{"formula": "C vacancy with added 3 H near the interface of nitrided SiO2 on the polar faces of 4H-SiC", "case": "3.8 Å into 4H-SiC from interface 1, Si face (0001) of 4H-SiC against nitrided SiO2", "xc": "DFT-r2SCAN", "remark": "one site in one model; a metastable level in HSE06; the same calculation in HSE06 missed its lab check", "ε(+3/+2) − E_VBM, 4H-SiC [eV]": 0.69}